crystal & space group & theory & modulus of rigidity [GPa] & elastic modulus [GPa] \\
\hline
AsPSnZn & I2$_1$2$_1$2$_1$ & r2SCAN & 39 & 99 \\
Ba2AlGe2 & Ibam & r2SCAN & 17 & 45 \\
Bi$_2$Nb$_4$Ni & I4/mcm & r2SCAN & 56 & 145 \\
MgCd3S4 & P-43m & r2SCAN & 18 & 49 \\
Ba$_2$HfO$_6$Ti & Fm$\bar{3}$m & r2SCAN & 112 & 277 \\
O$_9$Ta$_3$Y & P2$_1$/m & r²SCAN+rVV10 & 94 & 235 \\
ErAs (erbium monoarsenide) & Fm$\bar{3}$m & r2SCAN & 62 & 149 \\
O$_5$PaTa & Pbcm & r2SCAN & 75 & 197 \\
K2NiF4-type Ba$_2$O$_4$Ru & - & r2SCAN & 58 & 149 \\
PdAsSe & P213 & r²SCAN+rVV10 & 41 & 108 \\
GaSc$_2$Sn$_3$ & Amm2 & r2SCAN & 42 & 104 \\
MoTaTi & C2/m & r²SCAN+rVV10 & 75 & 200 \\
MgHfO3 & R3c & r2SCAN & 98 & 247 \\
MgZn$_4$Zr$_3$ & I4/mmm & r2SCAN & 48 & 124 \\
rhombohedral dysprosium oxide fluoride & - & r2SCAN & 73 & 189 \\
CaCo$_2$Mn$_2$O$_8$ & Imm2 & r²SCAN+U & 41 & 112 \\
GeHTa & P$\bar{6}$m2 & r2SCAN & 114 & 282 \\
GeMg$_2$Ni & P2$_1$/m & r2SCAN & 38 & 98 \\
GdKO$_2$ & R$\bar{3}$m & r2SCAN & 50 & 126 \\
CCaMn & P4/nmm & r2SCAN & 44 & 109 \\
HgInPSe & R3m & r²SCAN+rVV10 & 23 & 61 \\
GeY$_2$ & Pnma & r²SCAN+rVV10 & 41 & 102 \\
GeSeY$_2$ & R$\bar{3}$m & r2SCAN & 47 & 115 \\
Li4Ni3Ti3Sb2O16 & Cm & r²SCAN+U & 72 & 185 \\